Relaxed structures from a DFT study of these cases:
- a Ga vacancy with added 2 H near the interface of SiO2 on the polar faces of GaN
- a Ga vacancy near the interface of SiO2 on the polar faces of GaN

They can include metastable forms and reference structures, such as a clean host or a free molecule. Learned potentials proposed many of the starting structures, and made any amorphous part.

A periodic cell (Ga78H8N75O73Si33, charge +1, net moment 2 μB), relaxed in r2SCAN:
267
Lattice="11.4786 0 0 -0.4415 11.4701 0 0.483 -0.349 25.1699" pbc="T T T"
N 2.296 8.86 0.431
N 8.454 7.213 0.51
N 4.589 11.125 0.597
N 9.377 4.193 0.698
N 6.244 4.893 0.743
N 3.216 5.745 0.712
N 0.11 6.491 0.709
N 5.406 8.023 0.682
N 1.88 0.473 0.845
N 1.003 3.48 0.846
N 10.703 9.573 0.821
N 7.719 10.365 0.843
N 10.31 1.2 0.903
N 7.193 1.94 0.892
N 4.104 2.737 0.961
Ga 1.872 7.073 1.247
Ga 10.248 7.746 1.243
Ga 4.066 9.36 1.2
Ga 3.712 0.896 1.331
Ga 8.01 5.442 1.256
Ga 7.194 8.56 1.313
Ga 1.021 10.102 1.306
Ga 6.754 0.127 1.367
Ga 8.973 2.442 1.43
Ga 2.755 4.008 1.426
Ga 11.116 4.751 1.354
Ga 4.991 6.214 1.359
Ga 0.558 1.716 1.494
Ga 5.874 3.197 1.516
Ga 9.452 10.902 1.485
N 1.886 7.055 3.238
N 10.245 7.787 3.24
N 4.082 9.331 3.213
N 6.747 0.136 3.334
N 3.668 0.906 3.322
N 11.139 4.734 3.319
N 8.055 5.504 3.251
N 4.978 6.266 3.309
N 7.184 8.548 3.276
N 1.011 10.083 3.274
N 0.576 1.689 3.42
N 8.946 2.448 3.389
N 5.86 3.2 3.434
N 2.757 3.987 3.364
N 9.414 10.857 3.414
Ga 3.201 5.78 3.926
Ga 0.111 6.532 3.894
Ga 8.504 7.268 3.919
Ga 5.404 8.062 3.891
Ga 2.333 8.824 3.905
Ga 10.735 9.55 3.938
Ga 7.631 10.333 3.949
Ga 4.538 11.099 3.932
Ga 1.905 0.388 3.954
Ga 10.283 1.181 4.018
Ga 7.185 1.912 4.002
Ga 4.075 2.692 3.992
Ga 0.992 3.485 3.991
Ga 9.369 4.25 3.957
Ga 6.313 5.004 3.96
N 1.891 0.387 5.919
N 7.168 1.924 5.947
N 0.991 3.47 5.93
N 9.363 4.253 5.917
N 6.303 5.008 5.915
N 3.212 5.77 5.88
N 0.118 6.528 5.879
N 8.502 7.279 5.891
N 5.42 8.062 5.893
N 2.331 8.83 5.874
N 10.739 9.563 5.901
N 7.631 10.339 5.913
N 4.543 11.111 5.903
N 10.281 1.171 5.973
N 4.071 2.706 5.954
Ga 3.646 0.903 6.545
Ga 8.935 2.459 6.534
Ga 5.853 3.225 6.549
Ga 11.141 4.736 6.526
Ga 4.974 6.279 6.51
Ga 1.896 7.043 6.495
Ga 10.264 7.796 6.531
Ga 7.195 8.56 6.511
Ga 4.095 9.329 6.503
Ga 9.41 10.828 6.539
Ga 6.75 0.137 6.556
Ga 0.591 1.678 6.56
Ga 2.743 4.003 6.551
Ga 8.047 5.515 6.586
Ga 1.007 10.087 6.564
N 1.915 7.042 8.435
N 3.949 9.484 8.442
N 6.765 0.141 8.528
N 3.635 0.913 8.509
N 0.604 1.668 8.525
N 8.919 2.455 8.469
N 5.842 3.228 8.509
N 2.704 4.009 8.504
N 11.133 4.715 8.477
N 4.924 6.058 8.451
N 10.244 7.799 8.496
N 7.248 8.582 8.488
N 9.426 10.81 8.499
N 8.025 5.511 8.565
N 1 10.096 8.556
H 6.294 8.335 8.752
Ga 10.268 1.174 9.019
Ga 0.141 6.517 9.005
Ga 7.171 1.95 9.14
Ga 4.045 2.74 9.074
Ga 9.372 4.217 9.135
Ga 1.902 0.4 9.235
Ga 0.961 3.455 9.195
Ga 3.169 5.772 9.212
Ga 8.511 7.269 9.218
Ga 2.291 8.777 9.162
Ga 10.731 9.541 9.217
Ga 7.675 10.367 9.189
Ga 4.557 11.18 9.151
Ga 6.29 4.966 9.279
H 5.553 7.874 10.477
N 10.232 1.181 10.898
N 0.228 6.519 10.871
N 3.986 2.758 10.959
N 7.125 1.947 11.09
N 9.353 4.206 11.075
N 3.229 5.767 11.132
N 2.377 8.789 11.099
N 7.74 10.354 11.136
N 4.541 11.148 11.123
N 0.894 3.427 11.222
N 8.504 7.27 11.19
N 1.929 0.405 11.294
N 6.214 4.951 11.282
N 10.789 9.482 11.26
N 5.488 8.034 11.488
Ga 4.106 9.359 11.518
Ga 11.101 4.842 11.618
Ga 6.809 0.156 11.732
Ga 0.429 1.569 11.723
Ga 8.924 2.415 11.676
Ga 5.72 3.103 11.748
Ga 10.355 7.588 11.691
Ga 9.543 10.911 11.697
Ga 3.744 1.05 11.766
Ga 2.708 3.987 11.81
Ga 8.021 5.444 11.794
Ga 1.886 6.995 11.812
Ga 1.09 10.037 11.93
Ga 7.331 8.625 11.978
Ga 4.894 6.193 12.075
O 10.622 6.055 13.06
O 10.96 0.334 13.197
O 4.886 2.034 13.218
H 2.738 3.948 13.335
H 1.668 6.939 13.319
O 8.93 1.988 13.435
O 6.196 11.252 13.457
O 8.183 5.313 13.579
O 1.498 9.767 13.661
O 7.468 8.933 13.757
O 4.809 6.295 13.879
Si 9.825 0.941 14.272
Si 9.607 5.586 14.264
Si 7.088 10.356 14.455
Si 4.965 2.431 14.828
O 8.5 11.143 14.775
O 6.072 3.635 14.873
O 3.189 8.078 14.893
O 10.156 4.25 14.958
Si 2.403 9.494 14.957
O 3.561 10.644 14.966
Si 3.921 6.663 15.183
O 3.515 2.931 15.33
O 9.631 6.832 15.292
O 2.786 5.5 15.378
O 10.588 1.691 15.476
O 0.987 3.499 15.706
O 6.107 10.246 15.749
O 5.438 1.203 15.751
Si 10.897 3.214 15.953
Si 2.494 4.019 15.967
O 7.368 5.854 16.035
Si 4.738 11.086 16.001
Si 6.78 4.325 16.169
O 1.542 9.556 16.306
Si 8.521 6.951 16.453
O 4.769 6.802 16.59
O 7.908 3.308 16.711
O 8.191 8.529 16.665
O 10.507 9.872 16.859
O 5.617 4.449 17.297
O 10.35 3.363 17.484
O 2.647 4.077 17.55
Si 0.499 9.591 17.517
Si 9.03 9.653 17.5
O 4.213 10.816 17.502
O 8.12 10.979 17.686
Si 5.27 5.93 17.89
O 9.117 6.47 17.877
Si 8.819 3.208 18.061
O 0.527 8.166 18.306
O 0.917 10.795 18.535
O 6.606 6.426 18.706
O 8.574 1.821 18.831
Si 2.746 4.855 18.947
Si 4.874 -0.17 19.035
Si 8.011 0.317 18.998
O 4.069 5.798 18.954
O 9.38 9.192 19.019
O 6.42 0.276 19.139
O 8.357 4.363 19.107
Si 8.142 5.972 19.078
O 1.456 5.799 19.194
O 3.991 1.168 19.297
Si 0.997 7.298 19.596
O 2.882 3.659 20.001
O 4.028 10.051 20.012
Si 1.193 -0.143 20.067
O 2.28 8.039 20.242
O 1.641 1.395 20.297
Si 3.117 2.098 20.309
O 8.144 11.075 20.344
Si 9.431 10.104 20.368
O 8.608 6.626 20.47
O 10.692 11.104 20.486
O 11.242 7.137 20.657
Si 2.873 9.374 20.941
O 1.676 10.455 21.06
Si 9.782 7.368 21.304
O 9.485 8.953 21.488
O 3.951 2.193 21.688
O 5.36 0.043 22.32
O 3.249 8.938 22.47
Si 4.837 1.474 22.808
O 9.677 6.755 22.83
O 5.737 8.959 23.396
O 4.92 4.468 23.502
O 11.067 4.579 23.536
O 1.12 7.647 23.501
O 6.049 2.235 23.582
O 9.768 2.224 23.619
O 8.366 4.421 23.633
O 2.325 5.042 23.556
O 6.977 6.56 23.649
O 1.123 1.197 23.726
O 7.791 -0.244 23.805
O 4.277 6.91 23.795
O 8.32 8.635 23.833
Si 2.285 8.704 23.77
Ga 5.605 10.698 23.762
O 9.917 10.651 23.826
Ga 0.757 5.898 23.91
Si 8.532 7.048 23.935
O 1.628 10.199 23.874
O 3.709 1.015 23.955
Si 9.791 3.766 24.039
Ga 6.606 4.006 23.956
Ga 10.857 0.895 24.092
Si 3.776 5.383 24.079
Si 5.737 7.558 24.075
Si 8.449 10.17 24.238
Si 2.309 0.278 24.25
H 7.648 1.563 25.035
H 1.494 3.077 24.991
H 11.13 9.346 24.974
H 4.672 2.417 25.115

A periodic cell (Ga78H8N75O73Si33, charge +1, net moment 2 μB), relaxed in r2SCAN:
267
Lattice="11.4786 0 0 -0.4415 11.4701 0 0.483 -0.349 25.1699" pbc="T T T"
N 2.283 8.861 0.413
N 8.457 7.206 0.497
N 4.586 11.139 0.581
N 9.374 4.191 0.685
N 6.246 4.881 0.729
N 3.205 5.739 0.698
N 0.107 6.488 0.693
N 5.403 8.018 0.695
N 1.876 0.474 0.832
N 0.995 3.478 0.832
N 10.697 9.572 0.809
N 7.717 10.375 0.828
N 10.306 1.201 0.887
N 7.192 1.937 0.879
N 4.099 2.737 0.946
Ga 4.04 9.381 1.141
Ga 8.011 5.436 1.248
Ga 1.864 7.073 1.238
Ga 10.253 7.744 1.237
Ga 3.702 0.901 1.329
Ga 11.112 4.75 1.345
Ga 4.981 6.177 1.32
Ga 7.222 8.567 1.264
Ga 1.012 10.106 1.3
Ga 6.749 0.129 1.362
Ga 8.971 2.441 1.423
Ga 2.745 4 1.417
Ga 0.552 1.715 1.487
Ga 5.869 3.186 1.505
Ga 9.453 10.906 1.476
N 8.051 5.501 3.237
N 1.883 7.059 3.224
N 10.241 7.787 3.228
N 4.057 9.351 3.192
N 6.739 0.134 3.323
N 3.662 0.906 3.314
N 2.752 3.985 3.35
N 11.135 4.733 3.307
N 4.97 6.254 3.304
N 7.191 8.552 3.264
N 1.005 10.084 3.265
N 0.571 1.688 3.408
N 8.941 2.446 3.378
N 5.854 3.197 3.42
N 9.409 10.857 3.399
Ga 5.391 8.069 3.559
Ga 3.176 5.774 3.927
Ga 0.106 6.53 3.895
Ga 8.511 7.253 3.918
Ga 2.312 8.823 3.916
Ga 10.727 9.551 3.939
Ga 4.534 11.115 3.946
Ga 1.898 0.388 3.959
Ga 10.279 1.181 4.017
Ga 7.182 1.912 4.002
Ga 4.069 2.692 3.993
Ga 0.985 3.481 3.989
Ga 9.369 4.244 3.958
Ga 6.324 4.989 3.961
Ga 7.629 10.35 3.951
N 1.884 0.386 5.913
N 7.168 1.913 5.938
N 4.067 2.711 5.945
N 0.982 3.465 5.921
N 9.36 4.249 5.911
N 6.314 4.983 5.9
N 3.197 5.758 5.863
N 0.123 6.523 5.869
N 8.516 7.263 5.873
N 2.315 8.832 5.866
N 10.725 9.56 5.894
N 7.631 10.345 5.896
N 4.535 11.12 5.897
N 10.277 1.171 5.963
N 5.42 8.043 6.381
Ga 8.931 2.455 6.542
Ga 11.138 4.734 6.534
Ga 4.947 6.155 6.55
Ga 1.898 7.043 6.507
Ga 10.277 7.788 6.54
Ga 6.745 0.13 6.573
Ga 3.634 0.917 6.561
Ga 0.584 1.677 6.568
Ga 5.855 3.202 6.56
Ga 2.726 3.992 6.563
Ga 8.047 5.508 6.599
Ga 7.293 8.577 6.554
Ga 3.995 9.418 6.618
Ga 0.985 10.091 6.581
Ga 9.409 10.835 6.551
H 5.376 8.09 7.42
N 1.916 7.044 8.432
N 6.758 0.143 8.526
N 3.63 0.931 8.507
N 0.598 1.667 8.522
N 8.914 2.453 8.47
N 5.842 3.22 8.51
N 2.693 4.008 8.505
N 11.132 4.713 8.477
N 4.909 5.989 8.472
N 10.258 7.791 8.496
N 7.448 8.628 8.48
N 4.014 9.418 8.527
N 9.426 10.822 8.501
N 8.026 5.503 8.568
N 0.98 10.094 8.553
Ga 10.267 1.18 9.03
Ga 0.155 6.513 9.015
Ga 4.038 2.74 9.082
Ga 9.372 4.212 9.145
Ga 2.328 8.8 9.144
Ga 4.532 11.136 9.13
Ga 1.903 0.392 9.23
Ga 7.164 1.941 9.15
Ga 0.958 3.451 9.202
Ga 3.161 5.772 9.227
Ga 10.729 9.542 9.225
Ga 7.666 10.386 9.216
Ga 6.293 4.957 9.3
Ga 8.525 7.246 9.256
H 5.609 7.893 10.404
N 10.233 1.179 10.905
N 0.228 6.512 10.878
N 3.986 2.758 10.965
N 7.128 1.946 11.095
N 9.354 4.201 11.082
N 3.223 5.762 11.142
N 2.367 8.783 11.092
N 4.544 11.152 11.115
N 0.895 3.422 11.222
N 8.516 7.258 11.216
N 7.742 10.365 11.153
N 1.928 0.4 11.287
N 6.221 4.941 11.293
N 10.789 9.48 11.265
N 5.513 8.021 11.419
Ga 4.125 9.335 11.398
Ga 11.104 4.837 11.625
Ga 6.795 0.155 11.738
Ga 0.433 1.563 11.727
Ga 8.923 2.41 11.685
Ga 10.364 7.586 11.705
Ga 9.546 10.909 11.709
Ga 3.746 1.038 11.751
Ga 5.72 3.099 11.758
Ga 2.709 3.984 11.82
Ga 8.023 5.436 11.813
Ga 1.89 7.001 11.818
Ga 1.103 10.028 11.929
Ga 4.902 6.211 12.047
Ga 7.325 8.624 11.968
O 10.632 6.044 13.071
O 10.967 0.338 13.203
O 4.893 2.039 13.221
H 2.719 3.925 13.343
H 1.658 6.948 13.323
O 8.944 1.997 13.448
O 6.655 -0.179 13.473
O 8.193 5.293 13.596
O 7.455 8.941 13.748
O 1.476 9.773 13.671
O 4.805 6.326 13.855
Si 9.832 0.941 14.28
Si 9.617 5.579 14.274
Si 7.091 10.364 14.451
Si 4.973 2.431 14.828
O 8.51 11.138 14.781
O 6.076 3.64 14.878
O 3.174 8.081 14.909
O 10.169 4.252 14.98
Si 2.399 9.502 14.952
O 3.561 10.649 14.963
Si 3.922 6.67 15.167
O 3.524 2.927 15.338
O 9.634 6.835 15.293
O 2.796 5.496 15.362
O 10.592 1.686 15.491
O 0.996 3.488 15.713
O 6.11 10.246 15.748
O 5.445 1.205 15.756
Si 10.907 3.208 15.965
Si 2.502 4.02 15.959
O 7.369 5.859 16.041
Si 4.741 11.087 15.993
Si 6.785 4.327 16.172
O 1.545 9.578 16.309
Si 8.523 6.956 16.452
O 4.772 6.799 16.577
O 7.917 3.314 16.713
O 8.192 8.533 16.667
O 10.504 9.884 16.857
O 5.625 4.45 17.304
O 10.358 3.358 17.497
O 2.651 4.092 17.543
Si 0.497 9.602 17.51
Si 9.028 9.661 17.497
O 4.217 10.817 17.497
O 8.115 10.983 17.69
Si 5.271 5.935 17.881
O 9.119 6.476 17.878
Si 8.824 3.211 18.064
O 0.523 8.172 18.295
O 0.909 10.799 18.542
O 6.605 6.433 18.704
O 8.572 1.827 18.838
Si 2.749 4.867 18.938
O 4.071 5.811 18.95
Si 4.872 -0.165 19.025
Si 8.008 0.324 18.999
O 9.384 9.202 19.018
O 6.416 0.284 19.146
O 8.359 4.368 19.11
Si 8.139 5.976 19.072
O 1.458 5.808 19.193
O 3.984 1.17 19.291
Si 0.994 7.306 19.583
O 2.883 3.669 19.993
O 4.029 10.055 20.007
Si 1.189 -0.133 20.069
O 2.27 8.052 20.237
O 1.633 1.407 20.293
Si 3.111 2.107 20.294
O 8.142 11.082 20.347
Si 9.429 10.111 20.367
O 8.601 6.63 20.468
O 10.692 11.107 20.502
O 11.239 7.146 20.647
Si 2.87 9.384 20.93
O 1.683 10.474 21.063
Si 9.778 7.375 21.29
O 9.475 8.957 21.487
O 3.944 2.201 21.677
O 5.353 0.043 22.302
O 3.245 8.94 22.463
Si 4.829 1.474 22.788
O 9.679 6.757 22.819
O 5.726 8.965 23.424
O 4.917 4.462 23.498
O 11.063 4.576 23.524
O 2.319 5.049 23.536
O 1.106 7.652 23.489
O 6.048 2.227 23.565
O 9.758 2.223 23.607
O 8.362 4.425 23.622
O 6.974 6.562 23.648
O 1.119 1.206 23.716
Si 2.267 8.712 23.75
Ga 5.606 10.715 23.745
O 7.794 -0.243 23.782
O 4.281 6.905 23.792
O 8.314 8.63 23.837
O 9.919 10.651 23.811
O 3.705 1.014 23.94
Ga 6.605 3.992 23.936
Ga 0.748 5.9 23.892
Si 8.534 7.042 23.92
O 1.612 10.204 23.861
Si 9.788 3.764 24.027
Ga 10.854 0.898 24.076
Si 3.769 5.378 24.063
Si 5.736 7.554 24.074
Si 2.303 0.283 24.237
Si 8.451 10.173 24.219
H 7.65 1.559 25.022
H 1.484 3.072 24.978
H 11.127 9.344 24.962
H 4.663 2.412 25.101

A periodic cell (Ga78H8N75O73Si33, net moment 1 μB), relaxed in r2SCAN:
267
Lattice="11.4786 0 0 -0.4415 11.4701 0 0.483 -0.349 25.1699" pbc="T T T"
N 2.293 8.857 0.43
N 8.449 7.212 0.507
N 4.584 11.121 0.599
N 9.37 4.191 0.693
N 6.239 4.89 0.74
N 3.212 5.742 0.712
N 0.107 6.489 0.71
N 5.401 8.02 0.682
N 1.878 0.469 0.844
N 0.998 3.477 0.842
N 10.701 9.572 0.82
N 7.711 10.363 0.84
N 10.304 1.198 0.9
N 7.187 1.934 0.892
N 4.099 2.729 0.961
Ga 10.243 7.744 1.249
Ga 4.062 9.355 1.215
Ga 3.708 0.889 1.349
Ga 8.004 5.44 1.262
Ga 1.869 7.072 1.26
Ga 7.187 8.557 1.322
Ga 1.02 10.097 1.317
Ga 6.746 0.122 1.382
Ga 8.966 2.44 1.432
Ga 2.751 4.003 1.429
Ga 11.111 4.748 1.357
Ga 4.987 6.211 1.367
Ga 0.553 1.712 1.496
Ga 5.868 3.193 1.518
Ga 9.446 10.898 1.487
N 8.047 5.502 3.25
N 1.884 7.055 3.242
N 10.238 7.783 3.237
N 4.079 9.324 3.214
N 6.738 0.129 3.34
N 3.668 0.894 3.329
N 11.133 4.73 3.315
N 4.973 6.263 3.309
N 7.176 8.544 3.276
N 1.012 10.075 3.278
N 0.571 1.684 3.416
N 8.939 2.445 3.385
N 5.855 3.197 3.431
N 2.752 3.981 3.36
N 9.409 10.853 3.409
Ga 3.197 5.774 3.934
Ga 0.106 6.53 3.899
Ga 8.495 7.266 3.927
Ga 5.397 8.059 3.919
Ga 2.34 8.822 3.935
Ga 10.731 9.546 3.942
Ga 1.901 0.382 3.962
Ga 10.276 1.177 4.02
Ga 7.177 1.907 4.006
Ga 4.07 2.684 3.997
Ga 0.986 3.48 3.992
Ga 9.362 4.247 3.96
Ga 6.304 5.001 3.97
Ga 7.626 10.327 3.959
Ga 4.531 11.081 3.965
N 1.883 0.383 5.914
N 7.162 1.922 5.942
N 4.065 2.697 5.948
N 0.981 3.465 5.925
N 9.355 4.251 5.913
N 6.293 5.002 5.918
N 3.207 5.759 5.878
N 0.11 6.525 5.873
N 8.494 7.278 5.892
N 5.413 8.052 5.896
N 2.346 8.828 5.895
N 10.734 9.559 5.896
N 7.628 10.333 5.911
N 4.537 11.086 5.926
N 10.273 1.169 5.967
Ga 8.926 2.456 6.537
Ga 11.133 4.735 6.528
Ga 4.964 6.269 6.526
Ga 1.892 7.039 6.496
Ga 10.257 7.794 6.534
Ga 7.177 8.555 6.527
Ga 9.406 10.824 6.54
Ga 6.744 0.132 6.561
Ga 3.642 0.892 6.553
Ga 0.584 1.673 6.561
Ga 5.844 3.219 6.554
Ga 2.734 3.993 6.551
Ga 8.037 5.515 6.588
Ga 4.108 9.307 6.637
Ga 1.007 10.079 6.57
N 1.905 7.036 8.424
N 6.76 0.149 8.518
N 3.628 0.92 8.501
N 0.594 1.667 8.519
N 8.909 2.458 8.466
N 5.83 3.238 8.507
N 2.694 4.002 8.496
N 11.123 4.715 8.474
N 4.931 6.183 8.489
N 10.236 7.798 8.494
N 7.261 8.602 8.495
N 0.985 10.091 8.543
N 9.429 10.821 8.492
N 8.011 5.515 8.561
N 4.087 9.343 8.574
H 5.04 7.147 8.808
H 6.3 8.464 8.81
Ga 10.261 1.179 9.015
Ga 0.139 6.523 8.998
Ga 7.149 1.952 9.131
Ga 4.034 2.729 9.065
Ga 9.358 4.222 9.131
Ga 2.335 8.797 9.109
Ga 4.532 11.121 9.095
Ga 1.899 0.388 9.212
Ga 0.956 3.453 9.182
Ga 3.157 5.754 9.184
Ga 8.495 7.277 9.215
Ga 10.734 9.545 9.206
Ga 7.678 10.385 9.174
Ga 6.257 4.982 9.256
N 10.226 1.181 10.895
N 0.22 6.513 10.865
N 3.977 2.751 10.953
N 7.122 1.947 11.082
N 9.345 4.206 11.071
N 3.223 5.756 11.109
N 2.359 8.78 11.062
N 7.739 10.359 11.122
N 4.541 11.148 11.087
N 0.889 3.424 11.211
N 8.505 7.268 11.189
N 1.922 0.396 11.278
N 6.208 4.945 11.267
Ga 4.131 9.318 11.312
N 10.788 9.483 11.253
Ga 11.097 4.839 11.607
N 5.489 8.042 11.642
Ga 6.787 0.148 11.702
Ga 3.742 1.025 11.72
Ga 0.43 1.565 11.703
Ga 8.915 2.413 11.668
Ga 5.713 3.098 11.732
Ga 10.356 7.592 11.674
Ga 9.542 10.907 11.689
Ga 2.704 3.983 11.799
Ga 8.011 5.444 11.782
Ga 1.892 7.001 11.783
Ga 1.107 10.021 11.909
Ga 4.889 6.194 12.028
Ga 7.334 8.632 11.957
O 10.628 6.044 13.06
O 10.952 0.331 13.195
O 4.889 2.047 13.213
H 2.718 3.95 13.326
H 1.683 6.933 13.293
O 6.673 -0.154 13.449
O 8.952 2.021 13.439
O 8.178 5.318 13.572
O 7.5 8.975 13.739
O 1.472 9.762 13.659
O 4.795 6.297 13.854
Si 9.831 0.956 14.267
Si 9.603 5.59 14.254
Si 7.096 10.392 14.436
Si 4.964 2.434 14.814
O 8.5 11.173 14.802
O 6.07 3.641 14.88
O 3.182 8.084 14.91
Si 2.392 9.498 14.941
O 10.139 4.267 14.985
O 3.544 10.654 14.968
Si 3.92 6.672 15.166
O 3.515 2.934 15.33
O 9.622 6.844 15.279
O 2.79 5.505 15.376
O 10.6 1.7 15.475
O 0.983 3.517 15.709
O 6.102 10.254 15.723
O 5.429 1.209 15.75
Si 10.895 3.223 15.954
Si 2.496 4.025 15.958
O 7.37 5.851 16.04
Si 4.733 11.09 15.985
Si 6.781 4.321 16.172
O 1.534 9.56 16.299
Si 8.52 6.954 16.446
O 4.779 6.798 16.574
O 7.907 3.303 16.716
O 8.183 8.529 16.669
O 10.499 9.877 16.862
O 5.624 4.448 17.307
O 10.352 3.359 17.492
O 2.649 4.082 17.543
Si 0.495 9.593 17.508
Si 9.021 9.656 17.498
O 4.228 10.812 17.495
O 8.109 10.98 17.693
Si 5.272 5.934 17.879
O 9.12 6.472 17.871
Si 8.82 3.208 18.063
O 0.52 8.169 18.303
O 0.916 10.795 18.531
O 6.606 6.433 18.702
O 8.572 1.824 18.841
Si 2.749 4.859 18.938
O 4.069 5.808 18.944
Si 4.872 -0.17 19.026
Si 8.007 0.32 19.004
O 9.372 9.195 19.018
O 8.358 4.368 19.106
Si 8.142 5.977 19.071
O 6.416 0.281 19.153
O 1.458 5.802 19.191
O 3.985 1.167 19.281
Si 0.994 7.3 19.591
O 2.888 3.662 19.992
O 4.022 10.054 20.008
Si 1.193 -0.14 20.061
O 2.275 8.043 20.236
O 1.641 1.399 20.289
Si 3.119 2.099 20.298
O 8.143 11.078 20.349
Si 9.43 10.106 20.366
O 8.607 6.632 20.463
O 10.69 11.109 20.478
O 11.24 7.134 20.652
Si 2.869 9.376 20.94
O 1.673 10.458 21.057
Si 9.78 7.369 21.303
O 9.493 8.955 21.485
O 3.959 2.187 21.672
O 5.349 0.033 22.328
O 3.245 8.932 22.465
Si 4.833 1.47 22.805
O 9.668 6.755 22.826
O 5.731 8.956 23.397
O 4.915 4.465 23.501
O 11.059 4.586 23.532
O 1.12 7.646 23.498
O 6.048 2.233 23.571
O 9.773 2.226 23.608
O 8.359 4.413 23.623
O 2.322 5.041 23.553
O 6.973 6.561 23.648
O 1.117 1.19 23.723
O 7.783 -0.247 23.797
O 4.274 6.907 23.793
O 8.317 8.636 23.825
Si 2.285 8.701 23.773
Ga 5.596 10.694 23.776
O 9.908 10.653 23.82
O 3.698 1.026 23.947
Ga 0.756 5.897 23.919
Si 8.527 7.051 23.937
O 1.633 10.199 23.867
Si 9.787 3.766 24.038
Ga 6.6 4.003 23.96
Ga 10.852 0.894 24.096
Si 3.771 5.38 24.084
Si 5.732 7.557 24.08
Si 8.441 10.17 24.238
Si 2.306 0.277 24.253
H 7.641 1.551 25.035
H 1.488 3.073 24.988
H 11.131 9.343 24.973
H 4.661 2.402 25.115
